- MnPd6Cu5 (Cmmm): DFT-r2SCAN net magnetization 0.00 μB per atom